Computed values

Within DFT (PBE), ZnHfP2 (space group #160) (at a pressure of 1 GPa) (remark: without LO-TO splitting) is found to have a highest Γ-point phonon frequency of 366 1/cm. YScAl2O6 (space group #164) was studied in DFT (PBE) (remark: without LO-TO splitting), where its highest Γ-point phonon frequency equals 792 1/cm. Within MACE-MPA-0+D3(BJ) (machine-learned potential), Cu2InGaO4 (space group #164) (ε_biax = -2.4% in the (0001) plane) (remark: without LO-TO splitting) is found to have a highest Γ-point phonon frequency of 683 1/cm. Within BLYP, TiSiO4 (space group F-43m) (remark: without LO-TO splitting) is found to have a highest Γ-point phonon frequency of 1037 1/cm. Within PET-OMat-S (machine-learned potential), CoAg2Al5 (space group #164) (remark: without LO-TO splitting) is found to have a highest Γ-point phonon frequency of 333 1/cm. Within PET-OMAD-S (machine-learned potential), Al5B2As7 (space group #160) (remark: without LO-TO splitting) is found to have a highest Γ-point phonon frequency of 618 1/cm. Within DFT (PBEsol), GaBN2 (space group #156) (remark: without LO-TO splitting) is found to have a highest Γ-point phonon frequency of 1050 1/cm. WTi3N4 (space group P-3m1) was studied in PET-OMAD-S (machine-learned potential) (remark: without LO-TO splitting), where its highest Γ-point phonon frequency equals 629 1/cm. PtCo7Ge7Si (space group #8) was studied in MACE-MPA-0 (machine-learned potential) (remark: without LO-TO splitting), where its highest Γ-point phonon frequency equals 322 1/cm. Within PET-OMAD-S (machine-learned potential), LaSb2As3 (space group #187) (remark: without LO-TO splitting) is found to have a highest Γ-point phonon frequency of 178 1/cm. Within DFT (PBE), ordered Hg0.5Zn0.5Te (space group #160) (ε_biax = +2.4% in the (11-20) plane) (remark: without LO-TO splitting) is found to have a highest Γ-point phonon frequency of 152 1/cm. A two-dimensional crystal of ScBiSe2Te was studied in DFT (PBEsol) (remark: without LO-TO splitting), where its highest Γ-point phonon frequency equals 250 1/cm. CaPbS2 (space group #166) was studied in SevenNet-0 (machine-learned potential) (remark: without LO-TO splitting), where its highest Γ-point phonon frequency equals 255 1/cm. CSi2O6 (space group C2) was studied in MACE-MPA-0 (machine-learned potential) (remark: without LO-TO splitting), where its highest Γ-point phonon frequency equals 1142 1/cm. L12 PdCu3 (space group Pm-3m) (-1% biaxial strain in the (111) plane) was studied in r2SCAN meta-GGA (remark: without LO-TO splitting), where its highest Γ-point phonon frequency equals 253 1/cm. Ta2MoHg (space group #225) (at a pressure of 12 GPa) was studied in DFT (PBEsol) (remark: without LO-TO splitting), where its highest Γ-point phonon frequency equals 207 1/cm.